First-principles data

## PbSn on amorphous ZrO2
r2SCAN with HSE06 band edges results
remark: a learned potential made the glass; doubtful
Schottky barrier height for holes: 3.61 eV

## PbTiO3(100) [P4mm] on a Sb2Se3(100) [Pnma] substrate
r2SCAN+rVV10 with HSE06 band edges results
valence-band offset (film minus the substrate): -0.425 eV
conduction-band offset (film minus the substrate): 1.09 eV

## BaZrO3(100) [Pm-3m] grown on Ba2ZnN2(001) [I4/mmm], fit 3
r2SCAN+rVV10 results
work of separation (WoS): 2.41 J/m²
shortest film–substrate distance: 2.05 angstrom
interface dipole (ID): 2.62 eV

## Sr2Nb5O9(001) [P4/mmm] grown on PbZrO3(001) [Pbam]
r2SCAN+rVV10 results
shortest film–substrate distance: 2.07 angstrom
interface dipole (ID): -1.06 eV

## Pbam Y4C5(100) on Pnma MoO3(100)
r2SCAN+rVV10 results
remark: this method failed a lab check: work of separation
work of separation (WoS): 2.51 J/m²

## MoS2(0001) [P6_3/mmc] on a Sr3Ti2O7(001) [I4/mmm] substrate
r2SCAN+rVV10 with HSE06 band edges results
valence-band offset (film minus the substrate): -0.331 eV
conduction-band offset (film minus the substrate): -2.34 eV

## Mg2CdO3 [P-3m1]
DD-r2SCANH with spin-orbit coupling results
DD-r2SCANH minimum direct gap minus fundamental gap: 0.18 eV

## IrSi deposited on InAs(110)
r2SCAN with HSE06 band edges results
remark: this method failed a lab check: a barrier's change between two contacts on one III–V crystal; this method failed a lab check: a barrier's change between two nitrides or other such compounds on Si or Ge
Schottky barrier height for electrons: -0.592 eV
Schottky barrier height for holes: 0.842 eV

## Lu3Tc on amorphous ZrO2
DFT-r2SCAN results
remark: a learned potential made the glass
work function Φ of the detached electrode: 3.20 eV
unrelaxed work of adhesion: 4.47 J/m²

## Yb deposited on CdS(10-10)
r2SCAN with HSE06 band edges results
remark: this method failed a lab check: a barrier's change between two contacts on one III–V crystal; this method failed a lab check: a barrier's change between two nitrides or other such compounds on Si or Ge
Schottky barrier height for electrons: -0.243 eV
Schottky barrier height for holes: 2.41 eV

## Au(110) [Fm-3m] grown on Fe3Si(110) [Fm-3m]
r2SCAN+rVV10 results
work of separation (WoS): 2.97 J/m²
shortest film–substrate distance: 2.58 angstrom
ΔΦ (film relative to the substrate): 0.227 eV

## BeSe(110) [F-43m] grown on MoO3(100) [Pnma]
r2SCAN+rVV10 results
work of separation (WoS): 0.515 J/m²
shortest film–substrate distance: 1.61 angstrom
interface dipole (ID): -0.448 eV

## Cu3TaTe4(100) [P-43m] on a GaAs(110) [F-43m] substrate
r2SCAN+rVV10 with HSE06 band edges results
valence-band offset (film minus the substrate): 0.635 eV
conduction-band offset (film minus the substrate): 0.962 eV

## SrCuAs(11-20) [P6_3/mmc] covered by ZrSi2(021) [Cmcm], fit 3
r2SCAN+rVV10 with HSE06 band edges results
remark: this method failed a lab check: a barrier's change between two metals on one substrate
Schottky barrier height for electrons: 0.281 eV
Schottky barrier height for holes: 0.243 eV

## HfO2(001) [P4_2/nmc] on a Cu3TaSe4(100) [P-43m] substrate
r2SCAN+rVV10 with HSE06 band edges results
valence-band offset (film minus the substrate): -4.23 eV

## InP(110) [F-43m] on a LaAlO3(11-20) [R-3c] substrate
r2SCAN+rVV10 with HSE06 band edges results
valence-band offset (film minus the substrate): 2.49 eV
conduction-band offset (film minus the substrate): -1.37 eV

## TiN(100) [Fm-3m] grown on Sc2O3(100) [Ia-3]
r2SCAN+rVV10 results
shortest film–substrate distance: 1.92 angstrom
interface dipole (ID): 0.381 eV

## Sc2Te3(001) [Fddd] on a Pr2O3(110) [Ia-3] substrate
r2SCAN+rVV10 with HSE06 band edges results
remark: 4f levels left out
valence-band offset (film minus the substrate): 2.92 eV
conduction-band offset (film minus the substrate): -1.80 eV

## Fm-3m TaC(100) on Cmc21 Rb2S3(110)
r2SCAN+rVV10 with HSE06 band edges results
remark: this method failed a lab check: a barrier's change between two metals on one substrate
Schottky barrier height for electrons: 0.713 eV
Schottky barrier height for holes: 1.68 eV

## Zr5GaSn3 [P63/mcm]
DFT-r2SCAN results
net magnetization: 0.00 μ_B/atom

## BaO-terminated BaZrO3(001) covered by Ir(001)
r2SCAN+rVV10 results
equilibrium interfacial distance d_0: 2.34 angstrom

## IrO2(110) [P4_2/mnm] grown on HfS2(0001) [P-3m1]
r2SCAN+rVV10 results
remark: this method failed a lab check: work of separation
work of separation (WoS): 0.395 J/m²

## P4/mmm MnPt(001) on Pbam PbZrO3(001)
r2SCAN+rVV10 results
remark: this method failed a lab check: work of separation
work of separation (WoS): 1.62 J/m²

## orthorhombic As3 Ni4 Sn1 [Imm2]
DFT-r2SCAN results
bulk modulus B_0: 143 GPa